ThCuSnH [P3̄m1]
functional: r2SCAN meta-GGA
computed band gap: 0.00 eV

La₅Zn₄In [P4/mmm]
functional: r2SCAN meta-GGA
computed band gap: 0.00 eV

C₁₅H₁₂N₂O [P2₁]
functional: r2SCAN+rVV10
computed band gap: 2.37 eV

RhSnRuO6 [P42nm]
functional: r2SCAN meta-GGA
computed band gap: 0.00 eV

NaSbF₄ [P2₁/c]
functional: HSE06 hybrid DFT
computed band gap: 5.57 eV

Sr₂BiIrO₆ [P2₁/c]
functional: HSE06 hybrid DFT
computed band gap: 0.76 eV

Ba₂MnGe₂O₇ [P4̄2₁m]
functional: HSE06 hybrid DFT
computed band gap: 3.57 eV

NaLi2Cl3 [I4/mmm]
functional: HSE06 hybrid DFT
computed band gap: 7.15 eV